DFT results

Task: estimate the GGA-PBE result for Ni6BSi2 (P-62m, #189) ((0001)-plane biaxial strain: +0.5%).
Answer: electronic density of states near the Fermi level (within about 0.2 eV) 0.462 states/eV per atom, strain energy Es 0.271 meV atom⁻¹ and average in-plane normal stress (+ tensile, − compressive) 0.815 GPa

Q: What does r2SCAN+D3(BJ) give for In2AlP2Sb (P3m1, #156)?
A: The electronic density of states near the Fermi level (within about 0.2 eV) is 0.017 states/eV per atom.

Q: What does GGA-PBEsol give for Zr4TiN5 (C2/m, #12) ((001)-plane biaxial strain: +1.5%)?
A: The electronic density of states near the Fermi level (within about 0.2 eV) is 0.386 states/eV per atom.

Q: What does rSCAN give for Ti3Ir3GeSi2 (P-6, #174) ((0001)-plane biaxial strain: +2%)?
A: The electronic density of states near the Fermi level (within about 0.2 eV) is 0.808 states/eV per atom.

Q: What does GGA-PBE give for Ba2RuPbO6 (P4/mmm) (remark: doubtful)?
A: The electronic density of states near the Fermi level (within about 0.2 eV) is 0.150 states/eV per atom, the spin polarization ratio near the Fermi energy is -13.24 % and the maximum spin magnetic moment on a single atom is 1.998 μ_B.

Task: estimate the LDA result for NbIr3 (Pm-3m) (at 7.5 GPa).
Answer: electronic density of states near the Fermi level (within about 0.2 eV) 0.386 states/eV per atom, mean Fermi speed 6.300 10⁵ m/s, arithmetic mean of the Voigt and Reuss shear moduli 238.5 GPa, Hill-averaged Young's modulus 596.3 GPa, elastic tensor component C11 631.8 GPa and elastic tensor component C12 280.4 GPa

Q: What does optB88-vdW give for PtSiCSn (P3m1, #156) (under biaxial strain of +1.5% in the (0001) plane, other dimensions fixed)?
A: The electronic density of states near the Fermi level (within about 0.2 eV) is 0.402 states/eV per atom, the strain energy Es is 5.333 meV atom⁻¹ and the average in-plane normal stress (+ tensile, − compressive) is 2.773 GPa.

Task: estimate the GGA-PBEsol result for HfTiNi2Si4 (Pm, #6) (under uniaxial strain of +2% in the [100] direction).
Answer: electronic density of states near the Fermi level (within about 0.2 eV) 0.563 states/eV per atom

Task: estimate the GGA-PBEsol result for Cr2NbMoN4 (P3m1) (+1.5% biaxial strain in the (0001) plane).
Answer: electronic density of states near the Fermi level (within about 0.2 eV) 0.517 states/eV per atom, strain energy Es 8.706 meV atom⁻¹ and average in-plane normal stress (+ tensile, − compressive) 10.12 GPa

Task: estimate the r²SCAN result for NbMoRuCo (Pmmm, #47) ((100)-plane biaxial strain: -0.5%).
Answer: electronic density of states near the Fermi level (within about 0.2 eV) 1.018 states/eV per atom and mean Fermi speed 4.707 10⁵ m/s

Task: estimate the GGA-PBEsol result for Fe5Co2Ni3 (P2/m, #10) (under uniaxial strain of +2% in the [010] direction).
Answer: electronic density of states near the Fermi level (within about 0.2 eV) 0.961 states/eV per atom, spin polarization ratio near the Fermi energy -50.38 %, maximum spin magnetic moment on a single atom 2.559 μ_B, strain energy Es 1.877 meV atom⁻¹ and stress along the uniaxial loading direction (positive for tension) 3.251 GPa

Task: estimate the GGA-PBEsol result for Co3PdMn2 (P3m1, #156) (remark: doubtful).
Answer: electronic density of states near the Fermi level (within about 0.2 eV) 1.186 states/eV per atom